Calculated properties

low-density amorphous structure of InGaZnO4 at 4.75 grams per cubic centimetre, In atom (neighbours O at 2.07, 2.14 and 2.14 Å; nearest metal In at 3.11 Å; 2.99 Å from the defect) with the most spin in its sphere at an O vacancy holding one H (charge 0; as H on metal; the missing O was bonded to 2 In and 1 Ga; nearest metals Ga at 1.8 Å, In at 2.3 Å, Zn at 2.9 Å, In at 3.0 Å and Ga at 3.1 Å) | HSE06 on r2SCAN geometries (remark: a learned potential made the glass; this form is never the stable one in HSE06) | s-projected atomic spin population (PAW sphere): 0.263 electrons | p component of the local spin magnetization in the PAW sphere: 0.086 electrons | n_d↑ − n_d↓ in the atom's PAW sphere: 0.004 electrons